- BaHgSiSr (F4̄3m): HSE06 hybrid DFT calculated band-gap energy 0.3 eV
- Sc2Al2GaN5 (R-3m): r2SCAN meta-GGA V/N 10 A^3/atom
- BaBi₂Co (Cmcm), ferromagnetic (001) sheets with alternating magnetization: r2SCAN meta-GGA density of states N(E) averaged over approximately EF ± 0.4 eV 0.447 states/eV per atom, maximum atom-resolved spin moment 1.678 μ_B, E − E(FM start) -49.57 meV per Co atom
- Cd₃HgS₃Te (P3m1): PET-MAD-S 1.6+D3(BJ) (machine-learned potential) V/N 27 A^3/atom
- Mo₂STe₃ (Pm): HSE06 hybrid DFT (remark: doubtful: it includes the strain energy of another functional's geometry) ΔEf -0.5 eV/atom
- BBiMnO (Pmc2₁): TM net magnetization 0.0 μB/atom
- body-centered cubic aluminium, under 5 GPa: r2SCAN meta-GGA unit-cell edge length a 3.128 angstrom, D_calc 2.929 g/cm^3, mean NN distance 2.709 angstrom, min. NN distance for Al 2.709 angstrom [lab value: Al (cubic, Fm-3m) at ambient pressure: density 2.7 g/cm³ (293 K)]
- Cr₃N₂ (R3̄c): SevenNet-0 (machine-learned potential) B0 240 GPa